{"compound": "cubic InN", "system": "+2.25% [110]/[001] shear strain", "method": "r2SCAN meta-GGA", "total energy per atom referenced to zero strain [meV per atom]": 2.020, "shear component of the stress tensor [GPa]": 1.868}
{"compound": "CuNbO3", "space_group": "C2/m", "system": "+1% [001] uniaxial strain", "method": "r2SCAN meta-GGA", "longest Cu–neighbour distance in the first coordination sphere [Å]": 1.871, "average strain perpendicular to the loading direction [%]": -0.120}
{"compound": "BeHgSnSe4", "space_group": "I-4", "method": "r2SCAN meta-GGA", "B_0 [GPa]": 40}
{"compound": "Ga2B3As3Sb2", "space_group": "Imm2", "method": "DFT (PBEsol)", "cell volume per atom [Å³/atom]": 18.8}
{"compound": "CsRbK4Cl6", "space_group": "C2/m", "method": "PET-OMat-S (machine-learned potential)", "isotropic shear modulus μ (Hill approximation) [GPa]": 8.14, "E_Hill [GPa]": 20.64, "ν (Hill average)": 0.268, "longitudinal sound speed in the polycrystalline material [km/s]": 3.336, "transverse elastic wave velocity in the polycrystal [km/s]": 1.877, "elastic-constant Debye temperature T_D [K]": 189.7}
{"compound": "MnCoPd2Fe8", "space_group": "I4mm", "method": "r2SCAN meta-GGA", "crystal density [g/cc]": 8.523, "mean nearest-neighbour distance [Å]": 2.493, "unit cell dimension a [Å]": 4.056, "c-axis length [Å]": 18.32, "average nearest-neighbor distance at the 12-coordinate Fe site [Å]": 2.622}
{"compound": "Co4NiCu", "space_group": "P-6", "method": "r2SCAN+SOC", "magnetic moment [μB/atom]": 1.32}
{"compound": "Lu3GaO", "space_group": "Pm-3m", "method": "r2SCAN meta-GGA", "DOS near E_F (about ±0.2 eV) [states/eV per atom]": 0.597, "isotropic shear modulus μ (Hill approximation) [GPa]": 49.65, "E_Hill [GPa]": 127.7, "C11 [GPa]": 179.6, "C12 [GPa]": 58.99, "C44 [GPa]": 43.60}
{"compound": "Mg2Y3Al", "space_group": "P-3m1", "method": "DFT (PBEsol)", "B_0 [GPa]": 52}
{"compound": "Fe4MnPd3", "space_group": "P4/mmm", "method": "r2SCAN meta-GGA", "DOS near E_F (about ±0.2 eV) [states/eV per atom]": 0.567, "spin polarization around the Fermi energy [%]": -53.98, "maximum site-projected spin moment [μ_B]": 3.568}
{"compound": "YRu2Cu3", "space_group": "P6/mmm", "method": "PET-OMat-S (machine-learned potential)", "B_0 [GPa]": 137}
{"compound": "BaCrPO6", "space_group": "P312", "method": "r2SCAN meta-GGA", "B_0 [GPa]": 126}
{"compound": "La3RhCd3Sn2", "space_group": "P-62m", "system": "in the unit cell of La3RhIn3Sn2", "method": "r2SCAN meta-GGA", "mean nearest-neighbour distance [Å]": 2.974, "average nearest-neighbor distance at the 6-coordinate Cd site [Å]": 3.030}
{"compound": "Mn2Li5Ga", "space_group": "Pbam", "method": "PET-OMat-S (machine-learned potential)", "remark": "without LO-TO splitting", "ω_max(Γ) [1/cm]": 392}
{"compound": "LaYTa2O8", "space_group": "C2", "method": "HSE06@PBE", "theoretical smallest valence-to-conduction band gap at the same k-point [eV]": 6.110}
{"compound": "BaTiSe3", "space_group": "P3m1", "system": "+4.5% [0001]/[11-20] shear strain", "method": "DFT (PBEsol)", "remark": "without LO-TO splitting", "ω_max(Γ) [1/cm]": 295}